{"compound": "L12 NiPt3", "space_group": "Pm-3m", "method": "DFT-LDA", "cell volume per atom [Å³ per atom]": 13.8}